Compound & Theory & Remark & Valence offset (film less substrate) [eV] & Conduction offset (film less substrate) [eV] \\
\hline
orthorhombic Gd3NbO7(010)/M'-type GdTaO4(001) & r²SCAN+rVV10 with HSE06 band edges & 4f levels left out & 1.59 & 0.247 \\
hexagonal MoS2(0001)/mullite-type Bi2Al4O9(100), coincidence cell 2 & r²SCAN+rVV10 with HSE06 band edges & - & 0.168 & -2.25 \\
rhombohedral AgScO2(01-12)/hexagonal CdSe(11-20) & r²SCAN+rVV10 with HSE06 band edges & - & -0.353 & 1.71 \\
hexagonal Si3N4(11-20)/TiO2(100) [P42/mnm], coincidence cell 3 & r²SCAN+rVV10 with HSE06 band edges & - & 0.328 & 2.74 \\
cubic PtP2(110)/cubic CdS(110), coincidence cell 2 & r²SCAN+rVV10 with HSE06 band edges & - & 0.977 & 0.624 \\
rhombohedral CaPdF6(01-12)/orthorhombic BiNbO4(010) & r²SCAN+rVV10 with HSE06 band edges & - & -3.08 & -2.78 \\
tetragonal Ba2ZnN2(001)/monoclinic Al2O3(100) & r²SCAN+rVV10 with HSE06 band edges & - & 3.40 & -2.05 \\
P-3m1 SrZn2P2(10-11) on Pm-3m BaSnO3(100) & r²SCAN+rVV10 with HSE06 band edges & - & 2.76 & 1.62 \\
cubic SiGe(110)/rhombohedral CuInO2(11-20) & r²SCAN+rVV10 with HSE06 band edges & - & 1.00 & 0.323 \\
F-43m ZnS(110) on Cmcm Ta3N5(001), fit 3 & r²SCAN+rVV10 with HSE06 band edges & - & -0.681 & 0.488 \\
tetragonal GeO2(110)/orthorhombic Rh2S3(100) & r²SCAN+rVV10 with HSE06 band edges & - & -2.69 & -0.0889 \\
trigonal CaZn2As2(0001)/cubic SrF2(111) & r²SCAN+rVV10 with HSE06 band edges & - & 6.38 & -1.48 \\